Simulation summary

N on O's site near the interface of amorphous Al2O3 on amorphous InGaZn4O7 (1.0 Å into the amorphous InGaZn4O7 from interface 1, at a site bonded to 1 Al + 2 Ga + 1 Zn) was studied in TASK (remark: one site in one model; one charge is only metastable; the glass itself may hold the carrier; a nearby site is lower; a lower state of another sort isn't counted; includes a wider rearrangement of the stack; not converged with the cell's size; an unsure charge correction; the same calculation in HSE06 missed its lab check), where its +5/+2 trap level above the valence band edge of amorphous InGaZn4O7 equals -0.01 eV.

near-interface Y_Hf in an a-HfO2/a-InGaZn4O7 stack (at a depth of 0.7 Å in amorphous HfO2 from interface 1, 5-fold coordinated by O) was studied in HSE (remark: one site in one model; a metastable level; this method missed its lab check), where its 0/-1 trap level above the valence band edge of amorphous InGaZn4O7 equals 1.59 eV, its energy from the 0/-1 transition level up to the amorphous InGaZn4O7 CBM equals 0.88 eV, its 0/-1 trap level above the valence band edge of amorphous HfO2 equals 1.32 eV and its energy from the 0/-1 transition level up to the amorphous HfO2 CBM equals 4.24 eV.